DFT results

| Crystal | Space group | Method | Formation energy [eV per atom] |
|---|---|---|---|
| Br6PtSe2 | P-1 | r²SCAN+rVV10 | -0.2 |
| NiO6PbSe2 | Cmc21 | DFT (PBE) | -0.9 |